Computed values

formula  symmetry  case  functional  remark  result
Ca₂GeO₄ (calcium orthogermanate)  Fddd  free holes  HSE06+SOC  -  maximum S²σ/τ at 300 K 14 ×10¹⁰ W/(m K² s); maximum S²σ/τ at 600 K 22 ×10¹⁰ W/(m K² s); maximum S²σ/τ at 900 K 24 ×10¹⁰ W/(m K² s)
AgHgPS₄  Pc  electrons as charge carriers  HSE06+SOC  -  thermoelectric power (TEP) at 900 K with doping of 1e+18 per cubic centimetre -505 uV/K; thermoelectric power (TEP) at 900 K with doping of 1e+19 per cubic centimetre -310 uV/K; thermoelectric power (TEP) at 900 K with doping of 1e+20 per cubic centimetre -146 uV/K; thermoelectric power (TEP) at 900 K with doping of 1e+21 per cubic centimetre -75 uV/K
Hf₂ZrPt₄Sb₄  I-42m  free holes  r2SCAN+SOC  The undoped crystal's own electrons and holes change the coefficient by 10 μV/K or more up to 10¹⁸ per cm³ at 900 K, and the second set's often at heavier doping and lower temperature too. Those values hang on the gap, and on giving electrons and holes the same relaxation time. HSE06 gives these bands a gap of 1.33 eV  maximum PF/τ at 300 K with a Seebeck coefficient of at least 100 μV/K in magnitude 13 ×10¹⁰ W/(m K² s)
ordered Hg₀.₅Zn₀.₅S  Pmc2₁  at 300 kelvin  r²SCAN  -  median mean free path (MFP) of heat-conducting phonons 11 nm; median group velocity v_g of the heat carriers 1.7 km s⁻¹; median phonon scattering time for heat-carrying modes 7.4 ps